First-principles data

Pt5PdSe12 in C2/m, bromine-on-selenium substitution (site 4 of 4), site fraction 1/24
functional: r²SCAN+rVV10+SOC
density of states within about 0.4 eV of the Fermi energy: 0.200 states/eV per atom

CuRu5Pt2Zn2 in C2
functional: r²SCAN+SOC
density of states within about 0.4 eV of the Fermi energy: 1.027 states/eV per atom

IrPtGe4 in I41/amd
functional: r²SCAN+rVV10+SOC
density of states within about 0.4 eV of the Fermi energy: 0.252 states/eV per atom

TiNbSi in P31m, tungsten-on-titanium substitution, site fraction 1/9
functional: r²SCAN
density of states within about 0.4 eV of the Fermi energy: 0.756 states/eV per atom

NbVMn2 in P4/mmm
functional: TM
density of states within about 0.4 eV of the Fermi energy: 0.462 states/eV per atom

Hf3TaAl2C2 in P3m1, neutral carbon self-interstitial, 32 atoms/cell
functional: HSE06
density of states within about 0.4 eV of the Fermi energy: 0.259 states/eV per atom

Ca5Ga3 in Fmmm, Sr substituting for Ca (4-fold site), 1 in 20
functional: HSE12s
density of states within about 0.4 eV of the Fermi energy: 0.587 states/eV per atom

Nb4BSi in P4/mcc, V substituting for Nb, 1 in 16
functional: r²SCAN
remark: doubtful: the cells may differ in a second way, such as a distortion that only some of them made, so their differences needn't come from the stated change
density of states within about 0.4 eV of the Fermi energy: 0.489 states/eV per atom

CaHg2 in P6/mmm
functional: r²SCAN
density of states within about 0.4 eV of the Fermi energy: 0.433 states/eV per atom

Zr2PbO2 in I4/mmm
functional: v2-sregTM
density of states within about 0.4 eV of the Fermi energy: 0.453 states/eV per atom

Y6Ga6SeS2 in C2/m
functional: r²SCAN
density of states within about 0.4 eV of the Fermi energy: 0.221 states/eV per atom
ΔE_mix vs. R-3m Y2Ga2Se and R-3m Y2Ga2S: 3.135 meV atom⁻¹

VRu2Zn in P4/mmm, hafnium-on-vanadium substitution, x_Hf = 25%
functional: vdW-DF3-opt1
density of states within about 0.4 eV of the Fermi energy: 0.779 states/eV per atom

plutonia in Fm-3m, phosphorus-on-oxygen substitution, x_P = 3.12%
functional: PBEsol
remark: doubtful
density of states within about 0.4 eV of the Fermi energy: 1.183 states/eV per atom
degree of spin polarisation around EF: 99.95 %

Ti2TaSb in P42/mmc
functional: PBEsol
density of states within about 0.4 eV of the Fermi energy: 1.271 states/eV per atom

ScZrAuZn in P4mm, Ta substituting for Zr, 1 in 8
functional: PBEsol
density of states within about 0.4 eV of the Fermi energy: 0.830 states/eV per atom

Ir2Si in Pnma
functional: r²SCAN+SOC
density of states within about 0.4 eV of the Fermi energy: 0.460 states/eV per atom